Calculated properties

Formula & System & Method & Remark & Result \\
\hline
near-interface oxygen vacancy in a-HfO2/a-SiO2 & distance to interface 1 = 5.5 Å, in a-HfO2, Hf coordination number 3 & HISS & one site in one model; the same calculation in HSE06 missed its lab check & transition level above valence band of amorphous HfO2 (+1/0) 4.97 eV \\
near-interface oxygen vacancy in a-HfO2/a-Al2O3 & layer: amorphous HfO2, distance from interface 2: 1.7 Å, bonded atoms: 1 Al + 2 Hf & TASK & one site in one model; includes a wider rearrangement of the stack; the carrier is trapped on other atoms nearby; not converged with the cell's size; a lower structure may be missing; the same calculation in HSE06 missed its lab check & transition level above valence band of amorphous HfO2 (+2/+1) 3.74 eV \\